Simulation summary

Calculations on Al2 C1 O1 [R3m, no. 160] with HSEsol yield a theoretical E_g (direct) of 0.237 eV.
With PBE+D3(BJ), we obtain for Mo1 Nb1 S1 Se3 [P3m1, no. 156] (remark: doubtful) an electronic density of states near the Fermi level (within about 0.4 eV) of 0.412 states/eV per atom.
With SCAN, we obtain for a neutral Mo vacancy defect in Mo1 N4 Nb3 [Pmm2, no. 25] (32-atom cell, μ_i = μ_i(pure element)) (remark: doubtful: it includes the strain energy of another functional's geometry) an energy of formation of 0.85 eV.
Calculations on a (111)-oriented fluorite-type LuH2 surface [Fm-3m, no. 225] (slab thickness = 11.6 Å) with DFT-PBE yield an electronic density of states near the Fermi level (within about 0.2 eV) of 0.207 states/eV per atom.
Calculations on Zr4C3N [R-3m] with DFT-PBE yield a lattice constant a of 3.314 Å and a c-axis length of 32.41 Å.
With DFT-r2SCAN, we obtain for a neutral Li vacancy in LiMnAs [P4/nmm] (24-atom cell) an electronic density of states near the Fermi level (within about 0.4 eV) of 0.174 states/eV per atom, a total spin magnetic moment of the cell of 0.000 μB and a maximum atom-resolved spin moment of 3.755 μB.
Calculations on Ge substituting for As in As1 Ru1 Sb1 [Pmn21, no. 31] ((010) biaxial strain ε_∥ = -1% (ordered-cell indexing), 1 of 8 sublattice sites) with DFT-PBE yield a substitution energy of 0.68 eV.
With HSE06@PBE, we obtain for a 2D sheet of Bi1 Cl4 O4 Y3 (remark: doubtful) an electron affinity of 2.22 eV.